First-principles data

GGA-PBEsol run on Ta₃V₃B₈ (Cm), -3.6% (001) biaxial strain, out-of-plane dimension fixed finished: electronic density of states near the Fermi level (within about 0.4 eV) = 0.323 states/eV per atom, strain energy = 62.68 meV atom⁻¹, mean biaxial stress (tension positive) = -32.17 GPa
r²SCAN run on Au₂GeS₃ (Imm2) (remark: doubtful: it relaxed to a cell whose proportions differ from the given one's by over 8%) finished: electronic density of states near the Fermi level (within about 0.2 eV) = 0.158 states/eV per atom
GGA-PBEsol run on CrMnSi₂ (Pmn2₁) finished: ρ_calc = 5.858 g/cm^3, mean nearest-neighbor separation = 2.305 Å, unit-cell parameter a = 3.892 Å, b-axis length = 5.272 Å, c = 4.506 Å, mean Cr-site bond distance (CN = 15) = 2.719 Å
GGA-PBE run on Ge₃Si₃N₈ (C2), (010) plane strained biaxially by +0.75% finished: unit-cell parameter a = 9.533 Å, b-axis length = 6.656 Å, c = 6.695 Å, ρ_calc = 4.536 g/cm^3, mean nearest-neighbor separation = 1.782 Å, minimum distance from N to its nearest neighbors = 1.748 Å